First-principles data

At the DFT-r2SCAN level, monoclinic ordered Sn1.5Ge1.5N4 in No. 5 shows a shortest center-to-vertex distance in the Sn coordination polyhedron of 2.016 Å and a longest center-to-vertex distance in the Sn coordination polyhedron of 2.073 Å. According to DFT-r2SCAN, Au9HgSn2 in C2 has a shortest center-to-vertex distance in the Sn coordination polyhedron of 2.889 Å and a longest center-to-vertex distance in the Sn coordination polyhedron of 3.156 Å. At the DFT-PBEsol level, monoclinic La2PbSnS6 in No. 14 shows a shortest center-to-vertex distance in the Sn coordination polyhedron of 2.504 Å and a longest center-to-vertex distance in the Sn coordination polyhedron of 2.766 Å. At the r2SCAN+D3(BJ) level, monoclinic TiSn3Se8 in No. 10 shows a shortest center-to-vertex distance in the Sn coordination polyhedron of 2.689 Å and a longest center-to-vertex distance in the Sn coordination polyhedron of 2.713 Å. According to PBE+D3(BJ), monoclinic SnPtS4 in No. 12 has a shortest center-to-vertex distance in the Sn coordination polyhedron of 2.558 Å and a longest center-to-vertex distance in the Sn coordination polyhedron of 2.580 Å. At the DFT-PBE level, AuIn2Sn2 in C2/c shows a shortest center-to-vertex distance in the Sn coordination polyhedron of 2.869 Å and a longest center-to-vertex distance in the Sn coordination polyhedron of 3.129 Å. According to DFT-PBEsol, a two-dimensional crystal of Sn3MgO4 (under an in-plane biaxial strain of +1.5%) (remark: doubtful) has a shortest center-to-vertex distance in the Sn coordination polyhedron of 2.199 Å. According to DFT-r2SCAN, monoclinic Si4CSn3 in No. 6 has a shortest center-to-vertex distance in the Sn coordination polyhedron of 2.276 Å and a longest center-to-vertex distance in the Sn coordination polyhedron of 2.771 Å. At the DFT-r2SCAN level, K2SnCl6 in P21/c shows a shortest center-to-vertex distance in the Sn coordination polyhedron of 2.444 Å and a longest center-to-vertex distance in the Sn coordination polyhedron of 2.454 Å.